{"formula": "chlorine at the Σ9 (221)[11̄0] symmetric tilt grain boundary in fcc copper", "case": "preferred segregation site, areal solute density 1/0.77 nm⁻²", "xc": "r²SCAN", "d_min(Cl-Cu) at the Cl solute [angstrom]": 2.41, "Bader charge of the Cl solute [e]": -0.63, "chlorine solute atomic volume from Voronoi analysis [Å^3]": 13.3}